Computed values

crystal & functional & nuclear memories per centre \\
\hline
NV defect in the −1 charge state with Ge in the cap position in zinc-blende SiC (1.3% ¹³C, 3.9% ²⁹Si) & r²SCAN hyperfine tensors & 0.712 \\